Calculated properties

r2SCAN on PBEsol geometries predicts that randomly distributed substitutional Ti on Mo sites in molybdenum (Im$\bar{3}$m, #229) (25.0 per 100 lattice sites) has a density of states at the Fermi level of 0.70 states/(eV atom).
PBEsol on rescaled r2SCAN geometries gives a freestanding 0.42-nm-diameter nanowire oriented along the [100] direction of zirconium disilicide (Cmcm, #63) (3 atoms per repeat, as ZrSi2) (remark: another spin state competes) a density of states at the Fermi level of 0.969 states/(eV atom).